Calculated properties

An O atom (bonded to 3 In and 1 Zn; to 2 In and 1 Zn without the defect; 2.94 Å from the defect) at an O vacancy holding one H (charge +1; as H on metal; the missing O was bonded to 3 In and 1 Zn; nearest metals In at 1.9 Å, Zn at 2.0 Å, In at 2.5 Å, In at 3.1 Å and Zn at 3.5 Å) in amorphous phase of In-Ga-Zn-O with 4:2:3 cation stoichiometry was studied in r²SCAN (remark: not checked against measurements; a learned potential made the glass; without the cell's charged background, about 0.2 eV higher per unit of positive charge; with the core hole its sign may differ), where its initial-state O 1s core-level shift (CLS) from the mean O binding energy in the defect-free film equals 0.41 eV and its ΔEB(O 1s, initial state) with respect to the same site in the defect-free cell equals 0.55 eV.

Within r²SCAN, an O atom (bonded to 3 Ga; 3.14 Å from the defect) at an O vacancy holding one H (charge -1; as H on metal; the missing O was bonded to 2 In and 1 Zn; nearest metals In at 1.8 Å, In at 1.8 Å, Zn at 2.0 Å, Ga at 3.0 Å and Ga at 3.4 Å) in InGaZnO₄ (amorphous, quench rate = 3 K/ps) (remark: not checked against measurements; a learned potential made the glass; metals trap two of the electrons, and in HSE06 such forms are almost never as stable as charge +1; without the cell's charged background, about 0.2 eV higher per unit of positive charge; with the core hole its sign may differ) is found to have an initial-state O 1s core-level shift (CLS) from the mean O binding energy in the defect-free film of 1.10 eV and a ΔEB(O 1s, initial state) with respect to the same site in the defect-free cell of 0.11 eV.

An O atom (bonded to 1 In, 1 Ga and 1 Zn; 2.99 Å from the defect) at interstitial H (charge -1; as H on metal; nearest metals Ga at 1.6 Å, In at 2.2 Å, Zn at 3.2 Å, Zn at 3.3 Å and Zn at 3.3 Å) in amorphous In-Ga-Zn oxide (In:Ga:Zn = 3:1:2) was studied in r²SCAN (remark: not checked against measurements; a learned potential made the glass; usually not the lowest form at this charge; without the cell's charged background, about 0.2 eV higher per unit of positive charge; with the core hole its sign may differ), where its initial-state O 1s core-level shift (CLS) from the mean O binding energy in the defect-free film equals -0.48 eV and its ΔEB(O 1s, initial state) with respect to the same site in the defect-free cell equals -0.13 eV.

An O atom (bonded to 4 In; 3.38 Å from the defect) at interstitial H (charge +1; as a hydroxyl; nearest metals In at 2.5 Å, In at 2.6 Å, In at 2.7 Å, In at 2.9 Å and In at 3.1 Å) in amorphous phase of In-Ga-Zn-O with 10:1:1 cation stoichiometry was studied in r²SCAN (remark: not checked against measurements; a learned potential made the glass; includes a lasting rearrangement of the glass; without the cell's charged background, about 0.2 eV higher per unit of positive charge; with the core hole its sign may differ), where its initial-state O 1s core-level shift (CLS) from the mean O binding energy in the defect-free film equals 0.13 eV and its ΔEB(O 1s, initial state) with respect to the same site in the defect-free cell equals 0.65 eV.

Within r²SCAN, an O atom (bonded to 4 In; 2.68 Å from the defect) at an O vacancy holding two H (charge 0; as two H on metals; the missing O was bonded to 4 In; nearest metals In at 2.1 Å, In at 2.2 Å, In at 2.7 Å, In at 3.0 Å and In at 3.5 Å) in amorphous In-Zn oxide (In:Zn = 2:1) (remark: not checked against measurements; a learned potential made the glass; the structure isn't a minimum in HSE06; with the core hole its sign may differ) is found to have an initial-state O 1s core-level shift (CLS) from the mean O binding energy in the defect-free film of -0.37 eV and a ΔEB(O 1s, initial state) with respect to the same site in the defect-free cell of 0.11 eV.

An O atom (bonded to 1 Ga and 2 Zn; 3.72 Å from the defect) at interstitial H (charge -1; as H on metal; nearest metals Zn at 1.6 Å, Zn at 1.7 Å, Zn at 3.2 Å, Zn at 3.2 Å and Zn at 3.2 Å) in gallium zinc oxide (amorphous, 1 Ga per 5 Zn) was studied in r²SCAN (remark: not checked against measurements; a learned potential made the glass; usually not the lowest form at this charge; without the cell's charged background, about 0.2 eV higher per unit of positive charge; with the core hole its sign may differ), where its initial-state O 1s core-level shift (CLS) from the mean O binding energy in the defect-free film equals -0.15 eV and its ΔEB(O 1s, initial state) with respect to the same site in the defect-free cell equals -0.03 eV.

An O atom (bonded to 1 Ga and 2 Zn; 3.48 Å from the defect) at an O vacancy holding two H (charge 0; as two H on metals; the missing O was bonded to 1 In, 2 Ga and 1 Zn; nearest metals Zn at 1.9 Å, Ga at 2.0 Å, In at 2.2 Å, Ga at 3.0 Å and Ga at 3.2 Å) in amorphous phase of In-Ga-Zn-O with 1:2:1 cation stoichiometry was studied in r²SCAN (remark: not checked against measurements; a learned potential made the glass; includes a lasting rearrangement of the glass; with the core hole its sign may differ), where its initial-state O 1s core-level shift (CLS) from the mean O binding energy in the defect-free film equals -0.44 eV and its ΔEB(O 1s, initial state) with respect to the same site in the defect-free cell equals -0.08 eV.

An O atom (bonded to 1 In and 2 Ga; 3.37 Å from the defect) at an O vacancy (charge +2; the missing O was bonded to 1 In and 2 Ga; nearest metals Ga at 2.0 Å, In at 2.4 Å, Ga at 2.5 Å, Ga at 3.4 Å and Ga at 3.7 Å) in amorphous In-Ga oxide (In:Ga = 1:5) was studied in r²SCAN (remark: not checked against measurements; a learned potential made the glass; the structure isn't a minimum in HSE06; includes a lasting rearrangement of the glass; without the cell's charged background, about 0.2 eV higher per unit of positive charge; with the core hole its sign may differ), where its initial-state O 1s core-level shift (CLS) from the mean O binding energy in the defect-free film equals 0.87 eV and its ΔEB(O 1s, initial state) with respect to the same site in the defect-free cell equals 0.27 eV.

An O atom (bonded to 2 In and 2 Ga; 3.77 Å from the defect) at interstitial H (charge -1; as a hydroxyl; nearest metals Ga at 2.4 Å, Zn at 2.6 Å, Zn at 2.6 Å, In at 2.8 Å and Ga at 2.9 Å) in amorphous phase of In-Ga-Zn-O with 2:2:1 cation stoichiometry was studied in r²SCAN (remark: not checked against measurements; a learned potential made the glass; it may ionize in a larger cell; metals trap two of the electrons, and in HSE06 such forms are almost never as stable as charge +1; without the cell's charged background, about 0.2 eV higher per unit of positive charge; with the core hole its sign may differ), where its initial-state O 1s core-level shift (CLS) from the mean O binding energy in the defect-free film equals 0.35 eV and its ΔEB(O 1s, initial state) with respect to the same site in the defect-free cell equals -0.06 eV.

An O atom (bonded to 4 Ga; to 3 Ga without the defect; 3.91 Å from the defect) at an O vacancy holding one H (charge +1; as H on metal; the missing O was bonded to 3 Ga; nearest metals Ga at 1.7 Å, Ga at 2.0 Å, Ga at 2.0 Å, Ga at 2.9 Å and Ga at 3.1 Å) in amorphous Ga2O3 was studied in r²SCAN (remark: not checked against measurements; a learned potential made the glass; without the cell's charged background, about 0.2 eV higher per unit of positive charge; with the core hole its sign may differ), where its initial-state O 1s core-level shift (CLS) from the mean O binding energy in the defect-free film equals 0.04 eV and its ΔEB(O 1s, initial state) with respect to the same site in the defect-free cell equals 0.21 eV.

Within r²SCAN, an O atom (bonded to 3 In and 1 Zn; to 2 In and 2 Zn without the defect; 2.56 Å from the defect) at interstitial H (charge -1; as a hydroxyl; nearest metals Zn at 2.4 Å, Zn at 2.5 Å, In at 2.6 Å, In at 2.6 Å and In at 2.8 Å) in amorphous In-Zn oxide (In:Zn = 1:2) (remark: not checked against measurements; a learned potential made the glass; it may ionize in a larger cell; metals trap two of the electrons, and in HSE06 such forms are almost never as stable as charge +1; includes a lasting rearrangement of the glass; without the cell's charged background, about 0.2 eV higher per unit of positive charge; with the core hole its sign may differ) is found to have an initial-state O 1s core-level shift (CLS) from the mean O binding energy in the defect-free film of -0.70 eV and a ΔEB(O 1s, initial state) with respect to the same site in the defect-free cell of -0.78 eV.

Within r²SCAN, an O atom (bonded to 1 In and 2 Zn; to 2 In and 1 Zn without the defect; 2.83 Å from the defect) at an O vacancy holding two H (charge 0; as two H on metals; the missing O was bonded to 1 In, 1 Ga and 2 Zn; nearest metals Zn at 2.0 Å, Zn at 2.0 Å, Ga at 2.5 Å, In at 2.8 Å and Zn at 3.1 Å) in amorphous phase of In-Ga-Zn-O with 2:1:2 cation stoichiometry (remark: not checked against measurements; a learned potential made the glass; includes a lasting rearrangement of the glass; with the core hole its sign may differ) is found to have an initial-state O 1s core-level shift (CLS) from the mean O binding energy in the defect-free film of -0.09 eV and a ΔEB(O 1s, initial state) with respect to the same site in the defect-free cell of -0.09 eV.

Within r²SCAN, an O atom (bonded to 2 In and 1 Ga; 2.34 Å from the defect) at interstitial H (charge -1; as H on metal; nearest metals Ga at 1.6 Å, Ga at 2.1 Å, Ga at 3.1 Å, In at 3.2 Å and In at 3.2 Å) in amorphous phase of In-Ga-Zn-O with 3:1:1 cation stoichiometry (remark: not checked against measurements; a learned potential made the glass; usually not the lowest form at this charge; without the cell's charged background, about 0.2 eV higher per unit of positive charge; with the core hole its sign may differ) is found to have an initial-state O 1s core-level shift (CLS) from the mean O binding energy in the defect-free film of -0.33 eV and a ΔEB(O 1s, initial state) with respect to the same site in the defect-free cell of -0.22 eV.

An O atom (bonded to 2 Ga and 1 Zn; 2.76 Å from the defect) at interstitial H (charge -1; as H on metal; nearest metals Zn at 1.7 Å, Zn at 1.7 Å, Ga at 2.5 Å, Zn at 3.0 Å and Ga at 3.2 Å) in amorphous phase of In-Ga-Zn-O with 1:1:2 cation stoichiometry was studied in r²SCAN (remark: not checked against measurements; a learned potential made the glass; usually not the lowest form at this charge; without the cell's charged background, about 0.2 eV higher per unit of positive charge; with the core hole its sign may differ), where its initial-state O 1s core-level shift (CLS) from the mean O binding energy in the defect-free film equals -0.20 eV and its ΔEB(O 1s, initial state) with respect to the same site in the defect-free cell equals -0.13 eV.

Within r²SCAN, an O atom (bonded to 4 In; 3.38 Å from the defect) at an O vacancy (charge 0; the missing O was bonded to 3 In; nearest metals In at 1.7 Å, In at 2.1 Å, In at 2.3 Å, In at 3.3 Å and In at 4.0 Å) in non-crystalline In₂O₃ (remark: not checked against measurements; a learned potential made the glass; the structure isn't a minimum in HSE06; it may ionize in a larger cell; with the core hole its sign may differ) is found to have an initial-state O 1s core-level shift (CLS) from the mean O binding energy in the defect-free film of 0.30 eV and a ΔEB(O 1s, initial state) with respect to the same site in the defect-free cell of 0.06 eV.

An O atom (bonded to 4 Zn; 2.79 Å from the defect) at interstitial H (charge -1; as H on metal; nearest metals Zn at 1.6 Å, Zn at 1.7 Å, Zn at 2.7 Å, Zn at 3.0 Å and Zn at 3.0 Å) in amorphous In-Ga-Zn oxide (In:Ga:Zn = 1:3:6) was studied in r²SCAN (remark: not checked against measurements; a learned potential made the glass; usually not the lowest form at this charge; without the cell's charged background, about 0.2 eV higher per unit of positive charge; with the core hole its sign may differ), where its initial-state O 1s core-level shift (CLS) from the mean O binding energy in the defect-free film equals -0.16 eV and its ΔEB(O 1s, initial state) with respect to the same site in the defect-free cell equals -0.16 eV.